Computed values

- rhombohedral HfNiO3 [R3c, No. 161], on the lattice of NiTiO3: r²SCAN (remark: doubtful) harmonic average of the effective mass of holes over crystal directions 5.299 mₑ
- monoclinic ordered Sn0.25Ge0.75Se [Pm, No. 6], -2% uniaxial strain along [100]: rev-vdW-DF2 (remark: doubtful) harmonic average of the effective mass of holes over crystal directions 0.373 mₑ
- monoclinic ordered AlTa0.5Nb0.5O4 [Cm, No. 8], +0.75% biaxial strain in the (001) plane: PBE (remark: doubtful) harmonic average of the effective mass of holes over crystal directions 2.992 mₑ
- trigonal ordered Mg0.5Cd0.5S0.5Se0.5 [P3m1, No. 156]: PBEsol+D3(BJ) harmonic average of the effective mass of holes over crystal directions 0.481 mₑ
- trigonal TiSiC2 [P3m1, No. 156]: r²SCAN+rVV10 (remark: doubtful) harmonic average of the effective mass of holes over crystal directions 1.040 mₑ
- orthorhombic ordered Hf0.5Zr0.5O2 [Pmn21, No. 31], at 20 GPa: r²SCAN harmonic average of the effective mass of holes over crystal directions 2.282 mₑ
- 14H-SiC [P3m1, No. 156], +1.6% biaxial strain in the (0001) plane: PBEsol harmonic average of the effective mass of holes over crystal directions 0.502 mₑ, avg. in-plane stress (+ = tension) 8.915 GPa [measured: SiC (6H, P63mc): hole mass = 1 m_e (p-type, Hall measurements)]
- CaHf2O5 [Cmcm]: PBE (remark: doubtful) harmonic average of the effective mass of holes over crystal directions 1.697 mₑ
- orthorhombic ordered W0.25Mo0.75Te2 [Imm2, No. 44], at 6 GPa: r²SCAN+rVV10 (remark: doubtful: two programs disagree under rev-vdW-DF2) harmonic average of the effective mass of holes over crystal directions 1.238 mₑ
- monoclinic ordered WS1.75Se0.25 [Pm, No. 6], +1% uniaxial strain along [010]: PBE+D3(BJ) harmonic average of the effective mass of holes over crystal directions 0.642 mₑ, strain energy Es 1.168 meV atom⁻¹, tension-positive uniaxial stress 2.256 GPa
- hexagonal ordered W0.5Mo0.5SSe [P-6m2, No. 187]: r²SCAN harmonic average of the effective mass of holes over crystal directions 0.714 mₑ
- tetragonal TiCu2Cs2Se4 [P42/mcm, No. 132]: r²SCAN harmonic average of the effective mass of holes over crystal directions 0.971 mₑ
- trigonal SnC [P3m1, No. 156]: PBE harmonic average of the effective mass of holes over crystal directions 0.180 mₑ
- tetragonal Zn2SiO4 [I-42d, No. 122], +1.5% biaxial strain in the (001) plane, other dimensions held: PBE (remark: doubtful) harmonic average of the effective mass of holes over crystal directions 3.168 mₑ
- monoclinic ordered Sn0.25Ge0.75Se0.5Te0.5 [Pm, No. 6]: r²SCAN+rVV10 harmonic average of the effective mass of holes over crystal directions 0.214 mₑ
- monoclinic ordered Ga0.5Al0.5As [Cm, No. 8]: PW91 harmonic average of the effective mass of holes over crystal directions 0.160 mₑ
- cuprite Cu2O, +2.4% biaxial strain in the (001) plane, other dimensions held: PBEsol harmonic average of the effective mass of holes over crystal directions 0.461 mₑ, strain energy Es 8.853 meV atom⁻¹, avg. in-plane stress (+ = tension) 5.710 GPa [measured: unstrained Cu2O (Pn-3m): hole mass = 0.56 m_e]
- monoclinic Zr3GeO8 [P2/m, No. 10]: rev-vdW-DF2 harmonic average of the effective mass of holes over crystal directions 2.007 mₑ
- antifluorite Na2Se, -1% biaxial strain in the (110) plane: PBEsol (remark: doubtful) harmonic average of the effective mass of holes over crystal directions 0.758 mₑ
- cubic ordered Al0.75In0.25P [P-43m, No. 215]: PBE harmonic average of the effective mass of holes over crystal directions 0.349 mₑ
- tetragonal ordered Sn0.5Si0.5O2 [I41md, No. 109]: vdW-DF2 harmonic average of the effective mass of holes over crystal directions 1.467 mₑ
- MgZn5O6 [P3m1], -1% biaxial strain in the (0001) plane: PBE harmonic average of the effective mass of holes over crystal directions 0.600 mₑ, strain energy Es 1.733 meV atom⁻¹, avg. in-plane stress (+ = tension) -2.135 GPa
- cubic HfCaO3: PBE (remark: doubtful) harmonic average of the effective mass of holes over crystal directions 1.283 mₑ
- trigonal ordered SnPtS3.5Se0.5 [P3m1, No. 156]: GLLB-SC harmonic average of the effective mass of holes over crystal directions 1.096 mₑ